According to HSE06, triclinic Ir5 La12 O36 U1 in P-1 has a computed electronic band gap of 1.94 eV.
At the HSE06 level, rhombohedral Ge2 H7 I6 N1 O1 in R3 shows a computed electronic band gap of 1.77 eV.
According to HSE06, cubic O1 Sn1 in P213 has a computed electronic band gap of 2.90 eV. As measured, O1 Sn1 (P4/nmm) has a band gap of 0.7 eV (indirect, approximate).
At the HSE06 level, monoclinic Al1 Ga3 O16 Sm4 Sr4 in Cm (remark: 4f levels left out) shows a computed electronic band gap of 5.50 eV.
According to HSE06, SbAsTe3 in C2/m has a computed electronic band gap of 0.84 eV.
According to r²SCAN, rhombohedral O6 Rh1 Sc3 in R-3 has a computed electronic band gap of 2.28 eV.
At the r²SCAN level, orthorhombic Au2 Eu1 In4 in Pnma shows a computed electronic band gap of 0.00 eV.
According to r²SCAN, trigonal Hf2 In2 N3 Sc2 in P-3m1 has a computed electronic band gap of 0.00 eV.
At the r2SCAN+U level, In2VO5 in Pna21 shows a computed electronic band gap of 0.78 eV.
At the HSE06 level, hexagonal Ca1 Mg2 Te3 in P63/mmc shows a computed electronic band gap of 2.34 eV.
According to DD-r2SCANH with spin-orbit coupling, rhombohedral C8 Ge1 Si7 in R3m has a computed electronic band gap of 2.75 eV.
According to r²SCAN, orthorhombic Au4 Cu6 Pt2 Y1 in Immm has a computed electronic band gap of 0.00 eV.
According to r2SCAN+rVV10, tetragonal F1 P1 Sr1 Zn1 in P4/nmm has a computed electronic band gap of 1.17 eV.
According to HSE06 with spin-orbit coupling, orthorhombic Ba1 Nb2 O4 in Pbcm has a computed electronic band gap of 1.46 eV.
According to r²SCAN, tetragonal scheelite BiVO4 has a computed electronic band gap of 2.42 eV.
At the HSE06 level, Ac2MgGeO6 in Cmc21 shows a computed electronic band gap of 4.77 eV.